First-principles data

When one Nb atom filling a monovacancy 3.6 Å beneath the Cu(100) surface is calculated with rev-vdW-DF2, the height of Nb relative to the top atomic plane of the clean surface is -3.52 Å, the shift of Nb from its lattice site is 0.04 Å, the nearest-neighbor Nb–Cu distance is 2.59 Å, the Bader net atomic charge Q(Nb) is 0.96 e and the largest atomic displacement in the host lattice is 0.16 Å. We ran rev-vdW-DF2 on Nb in place of one Co atom 1.9 Å below the ferromagnetic Co(0001) surface and found that its height of Nb relative to the top atomic plane of the clean surface is -1.89 Å, its shift of Nb from its lattice site is 0.06 Å, its nearest-neighbor Nb–Co distance is 2.50 Å, its Bader net atomic charge Q(Nb) is 1.06 e, its slab magnetic moment change is -5.3 μB and its largest atomic displacement in the host lattice is 0.14 Å.